{"compound": "ZnIn3AsSe4", "space_group": "P1", "system": "holes", "method": "HSE06 + spin-orbit coupling", "Seebeck coefficient (1e+18 cm⁻³ doping, 900 K) [μV/K]": 666, "Seebeck coefficient (1e+19 cm⁻³ doping, 900 K) [μV/K]": 469, "Seebeck coefficient (1e+20 cm⁻³ doping, 900 K) [μV/K]": 277, "Seebeck coefficient (1e+21 cm⁻³ doping, 900 K) [μV/K]": 119}